| formula | space group | system | method | electron affinity [eV] |
|---|---|---|---|---|
| monoclinic K2CaSn2S4 (potassium calcium tin sulfide) | C2/m | (010) surface plane, 4.0 Å film | PBEsol | 3.13 |
| monoclinic Sr2VN3 (strontium vanadium nitride) | C2/c | (001) surface plane, 6.1 Å film | r2SCAN | 1.85 |
| MgGeN2 | P21/c | (010) surface, 9.8 Å film | LDA | 3.56 |
| orthorhombic HfGeSi2O8 | Cmm2 | (100) surface plane, 9.2 Å film | TM | 5.60 |